DFT results

Calculations on substitutional Al on the Ge site in CuIrGeS4 in No. 74 (substitution level 1/4) with r²SCAN+rVV10 yield a substitution energy of -1.54 eV.

Calculations on substitutional Bi on the Pb site (next to 3 S and 3 Se) in Pb4S2SeTe in No. 166 (substitution level 1/16) with PBEsol yield a substitution energy of 0.81 eV.

With PBEsol, we obtain for substitutional Zr on the Ti site in Ti2Nb3Ge3 in No. 193 (substitution level 1/8) a substitution energy of 0.52 eV.

With HSE06, we obtain for In substituting for Ge (site 2 of 3) in IrGe4 in P3121 (1 in 24) a substitution energy of 0.43 eV.

Calculations on substitutional Br on the Se site in rock-salt tin selenide (substitution level 1/16) with r²SCAN+rVV10 (remark: doubtful: the cells may differ in a second way, such as a distortion that only some of them made, so their differences needn't come from the stated change) yield a substitution energy of 0.14 eV.

With SOGGA, we obtain for Sn substituting for Cu (site 2 of 2) in Cu3AsS4 in Pmn21 (1 in 12) (remark: doubtful: it includes the strain energy of another functional's geometry) a substitution energy of 0.92 eV.

With PBEsol, we obtain for substitutional Br on the Te site (site 1 of 3) in Hg2SeTe in No. 156 (substitution level 1/9) a substitution energy of -0.36 eV.

Calculations on Al substituting for Ge in Cs2GeF2Cl4 in I4/mmm (1 in 4) with r²SCAN+rVV10 yield a substitution energy of -1.80 eV.

With HSE06, we obtain for substitutional S on the Se site (site 3 of 4) in wurtz-kesterite Li2ZnGeSe4 (substitution level 1/16) a substitution energy of -0.20 eV.

With PET-OMat-S (machine-learned potential), we obtain for Ga substituting for In (next to 4 P) in In3Al3P5Sb in Pm (1 in 6) a substitution energy of -0.21 eV.

Calculations on V substituting for Mo in beta-MoB2 in R-3m (1 in 8) with PBEsol yield a substitution energy of -0.58 eV.

Calculations on Si substituting for In (next to 4 P) in In3Ga3P2As4 in P3m1 (1 in 9) with r2SCAN (remark: doubtful) yield a substitution energy of 1.16 eV.